When O6 Pd1 Sr1 Te1 (P312) (temperature: 300, mass of: Sr, mass: 138.9) is calculated with Boltzmann equation in r2SCAN+rVV10, with Sr's mass set to 138.9, the wave-like tunneling fraction of the lattice thermal conductivity at 300 K from the Boltzmann transport equation in r2SCAN with the mass of one element altered is 1.42 %, the four-phonon scattering fraction for heat-carrying modes at 300 K from the Boltzmann transport equation with r2SCAN and an altered atomic mass for one element is 5.7 %, the mean free path Λ50 at which the normalized cumulative κ_lat reaches 0.5 (r²SCAN BTE, one element's mass modified, T = 300 K) is 29.9 nm, the a-axis lattice thermal conductivity κ_lat at 300 K with mass substitution on one element (r2SCAN, phonon BTE) is 11.34 W/(m K), the b-axis lattice thermal conductivity at 300 K (BTE, r2SCAN) with the atomic mass of one element changed is 11.34 W/(m K) and the c-axis lattice thermal conductivity at 300 K from the Boltzmann transport equation in r2SCAN with the atomic mass of one element altered is 5.48 W/(m K). When Bi3 In1 S6 (P2₁/m) is calculated with optB86b-vdW, the ΔHf is -0.46 eV per atom. When Ba1 In3 Pd2 (Cmcm) (element: In) is calculated with r2SCAN, harmonic, the square root of the one-axis MSD of indium atoms at 298 K calculated with the r²SCAN functional is 0.107 Å. When La1 Mo1 O3 (Pnma) (temperature: 300) is calculated with r2SCAN+U, the 4-phonon to total scattering rate ratio τ_4ph⁻¹/τ_tot⁻¹ for heat-carrying modes (phonon BTE, r2SCAN+U, 300 K) is 7.9 % and the MFP above which phonons contribute half of κL at 300 K from the Boltzmann transport equation with r²SCAN+U is 40.0 nm. When κ-phase Hf₉W₄Co is calculated with r2SCAN meta-GGA, the total magnetic moment per atom is 0.00 μ_B/atom. When Ba2 Co1 O4 (P2₁/c) is calculated with r2SCAN+U, the ΔHf is -2.26 eV per atom. We ran r2SCAN meta-GGA on Ba1 N2 Zr1 (P4/nmm) and found that its average volume per atom is 18.4 Å^3/atom. We ran strained cells' levels (r2SCAN, without spin-orbit coupling) on Be1 Mg1 P4 Si2 (I4̄) and found that its deformation potential constant for holes is 2.0 eV.